DFT results

At the r²SCAN, harmonic level, scheelite-type calcium molybdate shows a maximum phonon frequency at Γ with the non-analytical term correction of 916 1/cm.

At the HSEsol level, monoclinic EuKGeS4 [No. 4] shows a maximum phonon frequency at Γ with the non-analytical term correction of 450 1/cm.

According to revPBE+D3, monoclinic potassium lead chloride [No. 14] (remark: it relaxed far from the starting structure) has a maximum phonon frequency at Γ with the non-analytical term correction of 225 1/cm.

According to BLYP, rock-salt MnO [Fm-3m] has a maximum phonon frequency at Γ with the non-analytical term correction of 413 1/cm and a ν_LO(Γ) of 413 1/cm. As measured, it has a zone-centre LO phonon of 552 cm⁻¹ (rocksalt, 298 K, IR reflectance).

According to DFT-PBEsol, NdVO4 [I41/amd] has a maximum phonon frequency at Γ with the non-analytical term correction of 940 1/cm.

At the vdW-DF3-opt2 level, C [Fd-3m] (remark: the same as without the splitting, since it has no polar mode) shows a maximum phonon frequency at Γ with the non-analytical term correction of 1298 1/cm. Experimentally, it has a zone-centre LO phonon of 1331 cm⁻¹ (diamond, degenerate with TO, Raman).

According to revPBE+D3, monoclinic MnCoNiLi3O6 [No. 5] has a maximum phonon frequency at Γ with the non-analytical term correction of 642 1/cm.

At the DFT (r2SCAN) level, zinc telluride shows a maximum phonon frequency at Γ with the non-analytical term correction of 203 1/cm and a ν_LO(Γ) of 203 1/cm. In the lab, it shows a zone-centre LO phonon of 206 cm⁻¹ (zincblende, single crystal, 298 K, Raman scattering).

At the r²SCAN, harmonic level, LaVO4 [P21/c] shows a maximum phonon frequency at Γ with the non-analytical term correction of 943 1/cm.

According to PBE0, BN [F-43m] has a maximum phonon frequency at Γ with the non-analytical term correction of 1333 1/cm and a ν_LO(Γ) of 1333 1/cm. Measurements on BN (F-43m) find a zone-centre LO phonon of 1304 cm⁻¹ (cubic, polycrystal, 300 K, Raman).

According to vdW-DF2, rock-salt europium selenide (remark: the same as without the splitting, since it is a metal in vdW-DF2) has a maximum phonon frequency at Γ with the non-analytical term correction of 118 1/cm. Experiment gives it a zone-centre LO phonon of 182 cm⁻¹ (face centered cubic).

According to r²SCAN+U, ilmenite cobalt titanate (remark: with HSE06's ε∞) has a maximum phonon frequency at Γ with the non-analytical term correction of 774 1/cm.

According to DFT (r2SCAN), trigonal cesium hexafluorohafnate [No. 164] has a maximum phonon frequency at Γ with the non-analytical term correction of 590 1/cm.

At the B3LYP level, cubic lithium hydride [No. 225] shows a maximum phonon frequency at Γ with the non-analytical term correction of 1133 1/cm and a ν_LO(Γ) of 1133 1/cm. In the lab, it shows a zone-centre LO phonon of 1114 cm⁻¹.

At the r²SCAN-L level, Td-tungsten ditelluride (remark: the same as without the splitting, since it is a metal in r²SCAN-L) shows a maximum phonon frequency at Γ with the non-analytical term correction of 234 1/cm.

At the PBE+D3 level, spinel mercury chromium sulfide (remark: D3 may have made this false; the same as without the splitting, since it is a metal in PBE+D3) shows a maximum phonon frequency at Γ with the non-analytical term correction of 380 1/cm.

According to DFT-PBEsol, K4Nb6O17 [Pna21] has a maximum phonon frequency at Γ with the non-analytical term correction of 922 1/cm.

According to BLYP, RuO2 [P42/mnm] (remark: the same as without the splitting, since it is a metal in BLYP) has a maximum phonon frequency at Γ with the non-analytical term correction of 650 1/cm.

At the MS2 level, V2GeC MAX phase (remark: the same as without the splitting, since it is a metal in MS2) shows a maximum phonon frequency at Γ with the non-analytical term correction of 679 1/cm.

At the DFT-PBE level, FePS3 [C2/m] shows a maximum phonon frequency at Γ with the non-analytical term correction of 563 1/cm.

According to PBE0, orthorhombic antimony selenoiodide [No. 62] has a maximum phonon frequency at Γ with the non-analytical term correction of 235 1/cm.

According to revPBE+D3, delafossite copper gallium oxide [No. 166] has a maximum phonon frequency at Γ with the non-analytical term correction of 731 1/cm.

At the BEEF-vdW level, AlTi2C MAX phase [No. 194] (remark: the same as without the splitting, since it is a metal in BEEF-vdW) shows a maximum phonon frequency at Γ with the non-analytical term correction of 639 1/cm.

At the r²SCAN+D4 level, gallium nitride shows a maximum phonon frequency at Γ with the non-analytical term correction of 747 1/cm. Experimentally, it has a zone-centre LO phonon of 91.2 meV.

According to r²SCAN+D3, alpha-molybdenum trioxide (remark: D3 may have made this false) has a maximum phonon frequency at Γ with the non-analytical term correction of 1063 1/cm.

According to RPBE, β-magnesium silicide has a maximum phonon frequency at Γ with the non-analytical term correction of 330 1/cm and a ν_LO(Γ) of 330 1/cm. Experiment gives it a zone-centre LO phonon of 350 cm⁻¹ (300 K, free-carrier Drude term subtracted, dispersive Fourier reflection spectroscopy).

According to revPBE, beta-Mo2Bi2O9 has a maximum phonon frequency at Γ with the non-analytical term correction of 916 1/cm.

At the PBE+D3 level, B1 silver bromide shows a maximum phonon frequency at Γ with the non-analytical term correction of 127 1/cm and a ν_LO(Γ) of 127 1/cm. Experimentally, it has a zone-centre LO phonon of 138 cm⁻¹ (NaCl type).

At the PBE0 level, 2H-tungsten diselenide [No. 194] shows a maximum phonon frequency at Γ with the non-analytical term correction of 321 1/cm.

According to PBE+D3, MgO [Fm-3m] has a maximum phonon frequency at Γ with the non-analytical term correction of 702 1/cm and a ν_LO(Γ) of 702 1/cm. Measurements on MgO (Fm-3m) find a zone-centre LO phonon of 718 cm⁻¹ (cubic, 298 K).

At the r²SCAN+rVV10 level, sellaite (magnesium fluoride) shows a maximum phonon frequency at Γ with the non-analytical term correction of 632 1/cm.

According to DFT (r2SCAN), Cs2SO4 [Pnma] has a maximum phonon frequency at Γ with the non-analytical term correction of 1152 1/cm.